compound & symmetry & case & functional & remark & result \\
\hline
Hf & P63/mmc & cleavage on the (10-10) plane, cut between atomic planes 1.84 Å apart & PBEsol on rescaled r²SCAN geometries & not checked against measurements; may be of another magnetic state & relaxed work of separation (both faces together, in the 1×1 cell) 4.08 J/m²; rigid work of separation (both faces together, unrelaxed) 4.15 J/m²; peak traction (in rigid separation, estimated at r2SCAN's peak opening) 20.5 GPa \\
Mo (molybdenum) & Im$\bar{3}$m, #229 & (100) cleavage with Ti replacing Mo atoms at the fracture plane, Γ_Ti = 2.52 nm⁻² (1 per 4 primitive 2D cells), cell charge q = 0, cleaved between atomic planes spaced by 1.58 Å & DFT (r2SCAN) & not checked against measurements; r2SCAN probably overstates the clean faces' magnetism & relaxed work of separation (both faces together) 6.78 J/m² \\
TaAl3 & I4/mmm & cleavage on the (101) plane, D022 structure, with a stepped cut in a cell of 5.04 × 7.40 Å at 73° & r²SCAN+rVV10 on r²SCAN geometries & not checked against measurements; r2SCAN probably overstates the clean faces' magnetism & relaxed work of separation (both faces together, for the lowest structure found in r2SCAN) 4.49 J/m² \\
LiF (lithium fluoride) & Fm$\bar{3}$m, #225 & mode I cleavage on (210), cleaved across a 0.89 Å interlayer gap, symmetric mixed Li/F termination, surface reconstruction in a 3.99 Å × 8.92 Å supercell & r²SCAN+rVV10 on r²SCAN geometries & not checked against measurements & relaxed work of separation (both faces together, for the lowest structure found in r2SCAN) 1.525 J/m² \\
ZnO (zinc(II) oxide) & P6$_3$mc, #186 & mode I cleavage on (0001), wurtzite, cleaved between planes 1.98 Å apart, Zn-terminated on one face and O-terminated on the other & PBEsol on rescaled r²SCAN geometries & not checked against measurements; may depend on the slab's thickness & relaxed work of separation (both faces together, in the 1×1 cell) 3.57 J/m²; rigid work of separation (both faces together, unrelaxed) 4.03 J/m² \\
AlN & P63mc & cleavage on the (11-22) plane, wurtzite structure, a corrugated cut whose sides interlock by 0.31 Å, with Al outermost on one side and N on the other & r²SCAN+rVV10 on r²SCAN geometries & not checked against measurements; may depend on the slab's thickness & relaxed work of separation (both faces together, in the 1×1 cell) 8.02 J/m² \\
SnCu$_3$ & Pmmn, #59 & mode I cleavage on (100), D0a structure, axes b < c < a, with a stepped cut in a cell of 4.28 × 9.56 Å & PBEsol on rescaled r²SCAN geometries & not checked against measurements & relaxed work of separation (both faces together, for the lowest structure found in r2SCAN) 2.43 J/m² \\
Ru (ruthenium metal) & P6$_3$/mmc, #194 & (0001) cleavage with Pd replacing Ru atoms at the fracture plane, Γ_Pd = 3.95 nm⁻² (1 per 4 primitive 2D cells), cell charge q = 0, cleaved between atomic planes spaced by 2.13 Å & RPBE on rescaled r²SCAN geometries & not checked against measurements & relaxed work of separation (both faces together) 4.29 J/m² \\
CaO & Fm-3m & cleavage on the (110) plane, cut between atomic planes 1.69 Å apart, with Ca and O outermost on both sides & PBEsol on rescaled r²SCAN geometries & not checked against measurements & relaxed work of separation (both faces together, in the 1×1 cell) 3.21 J/m²; rigid work of separation (both faces together, unrelaxed) 3.55 J/m²; peak traction (in rigid separation, estimated at r2SCAN's peak opening) 21.5 GPa \\
BN & F-43m & cleavage on the (100) plane, cut between atomic planes 0.90 Å apart, with B outermost on one side and N on the other & r²SCAN+rVV10 on r²SCAN geometries & not checked against measurements; may depend on the slab's thickness & relaxed work of separation (both faces together, in the 1×1 cell) 18.78 J/m²; rigid work of separation (both faces together, unrelaxed) 19.49 J/m² \\
ZnSe (zinc(II) selenide) & F$\bar{4}$3m, #216 & mode I cleavage on (111), interlayer spacing 2.45 Å at the cut, Zn termination on one face and Se on the other & r²SCAN+rVV10 on r²SCAN geometries & not checked against measurements; may depend on the slab's thickness & relaxed work of separation (both faces together, in the 1×1 cell) 2.80 J/m²; rigid work of separation (both faces together, unrelaxed) 2.87 J/m² \\
TaN & P-62m & cleavage on the (10-10) plane, ε-phase structure, with a stepped cut in a cell of 2.91 × 10.40 Å & DFT (r2SCAN) & not checked against measurements; r2SCAN probably overstates the clean faces' magnetism; may depend on the slab's thickness & relaxed work of separation (both faces together, for the lowest structure found in r2SCAN) 6.42 J/m² \\
TiAl$_3$ (titanium trialuminide) & I4/mmm, #139 & mode I cleavage on (101), D0_22 structure, stepped cleavage in a 5.06 × 7.40 Å cell, γ = 73° & DFT (r2SCAN) & not checked against measurements; r2SCAN probably overstates the clean faces' magnetism & relaxed work of separation (both faces together, for the lowest structure found in r2SCAN) 3.76 J/m² \\
PbSe (lead(II) selenide) & Fm$\bar{3}$m, #225 & mode I cleavage on (111), interlayer spacing 1.78 Å at the cut, Se termination on one face and Pb on the other & PBEsol on rescaled r²SCAN geometries & not checked against measurements; may be of another magnetic state; may depend on the slab's thickness & relaxed work of separation (both faces together, in the 1×1 cell) 1.841 J/m²; rigid work of separation (both faces together, unrelaxed) 2.46 J/m² \\
Cu & Fm-3m & cleavage through a sheet of Te on Cu sites in the (100) plane, 3.92 Te per nm² or 1 per 4 primitive cells of the plane, neutral cell, cut between atomic planes 1.79 Å apart & PBEsol on rescaled r²SCAN geometries & not checked against measurements & relaxed work of separation (both faces together) 2.11 J/m² \\
Ir (iridium) & Fm$\bar{3}$m, #225 & (111) cleavage with Os replacing Ir atoms at the fracture plane, Γ_Os = 3.91 nm⁻² (1 per 4 primitive 2D cells), cell charge q = 0, cleaved between atomic planes spaced by 2.22 Å & RPBE on rescaled r²SCAN geometries & not checked against measurements & relaxed work of separation (both faces together) 4.33 J/m² \\
Rh (metallic rhodium) & Fm$\bar{3}$m, #225 & (111) cleavage with Hf replacing Rh atoms at the fracture plane, Γ_Hf = 4.0 nm⁻² (1 per 4 primitive 2D cells), cell charge q = 0, cleaved between atomic planes spaced by 2.19 Å & r²SCAN+rVV10 on r²SCAN geometries & not checked against measurements; r2SCAN probably overstates the clean faces' magnetism & relaxed work of separation (both faces together) 5.36 J/m² \\
PtSi & Pnma & cleavage on the (100) plane, MnP-type structure, axes b < a < c, cut between atomic planes 0.81 Å apart, with Si outermost on both sides & r²SCAN+rVV10 on r²SCAN geometries & not checked against measurements; in r2SCAN the structure is unstable, or nearly so, even before it's strained & relaxed work of separation (both faces together, in the 1×1 cell) 3.78 J/m²; rigid work of separation (both faces together, unrelaxed) 4.21 J/m² \\
AuCu & P4/mmm, #123 & mode I cleavage on (110), L10 structure, with a stepped cut in a cell of 2.84 × 7.18 Å & RPBE on rescaled r²SCAN geometries & not checked against measurements & relaxed work of separation (both faces together, for the lowest structure found in r2SCAN) 1.731 J/m² \\
Co & P63/mmc & cleavage through a sheet of Ir on Co sites in the (0001) plane, 4.78 Ir per nm² or 1 per 4 primitive cells of the plane, neutral cell, cut between atomic planes 1.98 Å apart & RPBE on rescaled PBEsol geometries & not checked against measurements & relaxed work of separation (both faces together) 3.66 J/m² \\
VSi2 & P6222 & cleavage on the (10-11) plane, C40 structure, a corrugated cut whose sides interlock by 0.03 Å, with Si outermost on both sides & RPBE on rescaled r²SCAN geometries & not checked against measurements; may be of another magnetic state & relaxed work of separation (both faces together, in the 1×1 cell) 3.74 J/m² \\
MoC (molybdenum monocarbide) & P$\bar{6}$m2, #187 & mode I cleavage on (0001), isostructural with WC, split between atomic planes initially 1.41 Å apart, exposing Mo on one face and C on the opposite face & DFT (r2SCAN) & not checked against measurements & relaxed work of separation (both faces together, in the 1×1 cell) 9.38 J/m²; rigid work of separation (both faces together, unrelaxed) 11.64 J/m²; peak traction (in rigid separation) 88.2 GPa; opening at the peak traction 0.56 Å; rigid work of separation per broken bond 1.78 eV \\
HfSe$_2$ (hafnium diselenide) & P$\bar{3}$m1, #164 & mode I cleavage on (10$\bar{1}$0), 1T, fracture plane between atomic planes 1.08 Å apart, Se termination on both cleaved faces & rev-vdW-DF2 on rescaled r²SCAN+rVV10 geometries & not checked against measurements & relaxed work of separation (both faces together, in the 1×1 cell) 1.356 J/m²; rigid work of separation (both faces together, unrelaxed) 1.865 J/m²; peak traction (in rigid separation, estimated at r2SCAN+rVV10's peak opening) 12.7 GPa \\